Q: What does r²SCAN+rVV10 give for a free-standing (010) slab of nonpolar orthorhombic (Pbcn) Hf0.5Zr0.5O2 with 6 cation layers (indexed on a 4.9 × 5.7 × 5.2 Å cell, Hf and Zr in alternate planes, with 1 H2O taken up on each face per 26 Å² cell) (remark: not checked against measurements; it may have no barrier to the lower form; sensitive to the arrangement of H; only metastable)?
A: The mean bond length of H2O bound to 1 cation (at the face with the higher vacuum level) is 2.30 Å and the mean Bader charge of H2O bound to 1 cation (at the face with the higher vacuum level) is 0.01 e.